Computed values

DFT-PBEsol run on Ni [Fm-3m, no. 225], under uniaxial tension along [111], all other stress components relaxed (remark: past the first instability in PBEsol) finished: length of the most stretched Ni–Ni bond at 15% tensile strain = 2.685 Å, length of the most stretched Ni–Ni bond at 17.5% tensile strain = 2.726 Å, length of the most stretched Ni–Ni bond at 20% tensile strain = 2.768 Å, length of the most stretched Ni–Ni bond at 22.5% tensile strain = 2.810 Å, length of the most stretched Ni–Ni bond at 25% tensile strain = 2.853 Å, length of the most stretched Ni–Ni bond at 27.5% tensile strain = 2.895 Å